Calculated properties

Crystal; Space group; Case; Functional; Result
chalcopyrite SnMgAs2; -; temperature: 300; Boltzmann equation in r2SCAN; "mean lattice thermal conductivity at 300 K by the Boltzmann equation in r2SCAN 13.96 W/(m K); lattice thermal conductivity in its worst direction at 300 K by the Boltzmann equation in r2SCAN 13.72 W/(m K); ratio of the best direction's lattice thermal conductivity to the worst's at 300 K by the Boltzmann equation in r2SCAN 1.05; mean width of the phonons, as a share of their frequency, at 300 K by the Boltzmann equation in r2SCAN 0.70 %; share of the lattice thermal conductivity that is tunnelling between modes at 300 K by the Boltzmann equation in r2SCAN 0.86 %"
Cu2ZnSiTe2S2; Fmm2; temperature: 300; Boltzmann equation in r2SCAN; "mean lattice thermal conductivity at 300 K by the Boltzmann equation in r2SCAN 4.83 W/(m K); lattice thermal conductivity in r2SCAN at 300 K in the worst direction 4.06 W/(m K); ratio of the lattice thermal conductivity in r2SCAN at 300 K in the best direction to that in the worst 1.37; mean width of the phonons, as a share of their frequency, in r2SCAN at 300 K 2.8 %; share of the lattice thermal conductivity that is tunnelling between modes at 300 K by the Boltzmann equation in r2SCAN 1.89 %"